DFT results

1. a-Ga2O3, O atom (bonded to 3 Ga; 2.50 Å from the defect) at an O vacancy holding two H (charge 0; as two H on metals; the missing O was bonded to 3 Ga; nearest metals Ga at 1.7 Å, Ga at 1.9 Å, Ga at 2.1 Å, Ga at 2.9 Å and Ga at 3.2 Å): r2SCAN meta-GGA (remark: not checked against measurements; a learned potential made the glass; with the core hole its sign may differ) initial-state O 1s core-level shift (CLS) from the mean O binding energy in the defect-free film 0.14 eV, initial-state O 1s core-level binding energy shift relative to the same atom in the defect-free structure 0.08 eV
2. amorphous In-Ga oxide (In:Ga = 1:1), O atom (neighbours In at 2.12 Å (which has 4 O), In at 2.19 Å (5 O), In at 2.27 Å (7 O), In at 2.28 Å (5 O); 2.64 Å from the defect) at an O vacancy (charge +1; the missing O was bonded to 2 In and 1 Ga; nearest metals Ga at 2.0 Å, In at 2.1 Å, In at 2.2 Å, Ga at 3.7 Å and In at 3.7 Å): HSE06 on r2SCAN geometries (remark: a learned potential made the glass; this form is never the stable one in HSE06) s-projected atomic spin population (PAW sphere) 0.009 electrons, p component of the local spin magnetization in the PAW sphere 0.061 electrons
3. gas-phase dissociative electron attachment e⁻ + Mo(C2Me2)(CO)4 → Mo(C2Me2)(CO)3⁻ + CO, C2Me2: 2-butyne: r2SCAN-D4//ωB97X-D3(BJ) (remark: not checked against measurements) thermochemical threshold at 0 K -0.09 eV
4. dried a-SiO2 substrate with strained Si exposed at the surface and free OH at 1.4 groups/nm², reaction AsH3 → AsH2* + H* (with the H going to the surface's O, opening one of the surface's Si-O bonds), 1.45 nm² cell, gas at 10 Pa: transition-state theory on r2SCAN+rVV10 (remark: this method missed its lab check on sticking probabilities; one patch of a glass that a learned potential made; the slab has a lower form) activation energy of the reaction from the adsorbed state, from the local Arrhenius slope at 250 °C 1.02 eV, log10 of the first-order pre-exponential factor for reaction of the adsorbed species in s⁻¹ at 250 °C 12.4, log10 of the forward rate constant from the adsorbed state (s⁻¹) at 250 °C 2.5, common logarithm of the rate coefficient for the reverse process (per second) at 250 °C -5.0, base-10 logarithm of the reactive sticking coefficient, 250 °C -9.9
5. monoclinic HfO2(001) on amorphous SiO2, Hf atom (bonded to 6 O at 2.02 to 2.32 Å and 1 Hf at 3.73 Å; 2.1 Å from the defect's centre; 1.4 Å into the monoclinic HfO2 from the interface) at an O vacancy (charge 0; 1.8 Å into the monoclinic HfO2 from the interface) in a stack: PBEsol ΔSCF on HSE06 geometries (remark: atoms' shifts narrowly missed their lab check; one small model of the interface; the frozen core made Hf's shifts 21% too large in test molecules) XPS binding-energy shift of Hf 4f from the same atom's defect-free value -0.49 eV, Hf 4f ΔBE, initial-state part (with defect minus without, same atom) -0.01 eV, final-state (screening) contribution to the Hf 4f binding energy shift relative to the same atom in the defect-free structure -0.48 eV
6. amorphous In-Zn mixed oxide with a molar In-to-Zn ratio of 1:5, In atom (bonded to 5 O; 2.84 Å from the defect) at interstitial H (charge -1; as H on metal; nearest metals Zn at 1.6 Å, Zn at 1.7 Å, Zn at 2.7 Å, Zn at 2.8 Å and In at 2.8 Å): LAK on r2SCAN geometries (remark: such values missed their lab check, which had only other elements; a learned potential made the glass; usually not the lowest form at this charge) C_Q (e²qQ/h) of ¹¹⁵In -113 MHz
7. monoclinic HfO2 (space group P21/c), Fe-for-Hf substitution, net spin 5 μB at charge -1 and 4 μB at charge -2: r2SCAN meta-GGA (remark: such energies were too low in their lab check) photon energy of vertical emission on electron capture at charge -1, if radiative 0.65 eV, vertical photoionization energy for electron emission from charge state -2 2.29 eV
8. CsCl-type RuAl(110) / about 10 Å of melt-quenched Ta2N / CsCl-type RuAl(110) junction, the lowest in energy of 3 small samples, listed from the bottom up, close-packed rows parallel: LAK + Landauer transport (remark: the same calculation in r2SCAN missed its lab check on sharp joins of pure metals; a learned potential made the glass; the film has at least partly crystallized) specific resistance 4.82 fΩ m², average electron reflection coefficient 86.7 %, Landauer conductance divided by cross-sectional area 0.1798 ×10¹⁵ S/m²
9. monoclinic (P21/c) ZrO2 with Sc on 6.25% of the cation sites and compensating vacancies on 1.56% of the O sites, clamped to the polar phase's (001) plane at -1% biaxial strain, in its own lowest orientation, one quasi-random Zr30Sc2O63 cell: HSE06 on r2SCAN+rVV10 geometries (remark: not checked against measurements) calculated band gap (counting any defect levels) 5.0 eV
10. amorphous indium gallium zinc oxide with an atomic ratio of In:Ga:Zn = 1:3:6, O atom (bonded to 2 In and 2 Zn; 2.84 Å from the defect) at interstitial H (charge -1; as H on metal; nearest metals Zn at 1.7 Å, Zn at 1.7 Å, Zn at 2.9 Å, Ga at 3.0 Å and Zn at 3.3 Å): r2SCAN meta-GGA (remark: not checked against measurements; a learned potential made the glass; usually not the lowest form at this charge; includes a lasting rearrangement of the glass; without the cell's charged background, about 0.2 eV higher per unit of positive charge; with the core hole its sign may differ) initial-state O 1s core-level shift (CLS) from the mean O binding energy in the defect-free film 0.03 eV, initial-state O 1s core-level binding energy shift relative to the same atom in the defect-free structure 0.26 eV
11. CNH adsorbed on Co(0001): RPBE//rev-vdW-DF2 (remark: the same calculation in rev-vdW-DF2 missed its lab check) ΔE_form with CH4, NH3 and H2 gases as the energy reference 2.41 eV
12. amorphous indium gallium zinc oxide with an atomic ratio of In:Ga:Zn = 1:2:1, O atom (bonded to 1 Ga and 2 Zn; 2.47 Å from the defect) at an O vacancy holding two H (charge +2; as one H on metal and a hydroxyl; the missing O was bonded to 1 In, 2 Ga and 1 Zn; nearest metals Ga at 1.7 Å, Ga at 2.2 Å, In at 2.4 Å, Zn at 2.5 Å and Zn at 3.6 Å): HSE06 on r2SCAN geometries (remark: such values missed their lab check; a learned potential made the glass) C_Q (e²qQ/h) of ¹⁷O 4.32 MHz